Computed values

| Crystal | Theory | Remark | 100 K thermal conductivity by the Allen-Feldman (AF) method [W m-1 K-1] | 150 K thermal conductivity by the Allen-Feldman (AF) method [W m-1 K-1] | 200 K thermal conductivity by the Allen-Feldman (AF) method [W m-1 K-1] | 250 K thermal conductivity by the Allen-Feldman (AF) method [W m-1 K-1] | 400 K thermal conductivity by the Allen-Feldman (AF) method [W m-1 K-1] | 500 K thermal conductivity by the Allen-Feldman (AF) method [W m-1 K-1] |
|---|---|---|---|---|---|---|---|---|
| amorphous Ge27Si5Se47Te21 | r2SCAN+rVV10 | a learned potential made the glass; this method failed its lab check; its conductivities tend to be low | 0.123 | 0.130 | 0.133 | 0.134 | 0.136 | 0.137 |
| amorphous (MgO)<sub>0.45</sub>(Al<sub>2</sub>O<sub>3</sub>)<sub>0.183</sub>(SiO<sub>2</sub>)<sub>0.367</sub> | r2SCAN+rVV10 | a learned potential made the glass; this method failed its lab check; its conductivities tend to be low | 0.523 | 0.779 | 0.961 | 1.09 | 1.30 | 1.37 |